Simulation summary

Formula	Theory	Remark	Result
amorphous ZrO2–PtRu interface	r²SCAN with HSE06 band edges	a learned potential made the glass; doubtful	p-type Schottky barrier 3.15 eV
BaTa on amorphous Al2O3	r²SCAN with HSE06 band edges	a learned potential made the glass; doubtful	p-type Schottky barrier 5.11 eV
amorphous Zr0.6Si0.4O2 on GaN	r²SCAN with hybrid band edges	a learned potential made the glass	valence band offset Ev(GaN) − Ev(Zr0.6Si0.4O2) 1.50 eV
Al3Tc on amorphous SiO2	r²SCAN with HSE06 band edges	a learned potential made the glass; doubtful	p-type Schottky barrier 5.25 eV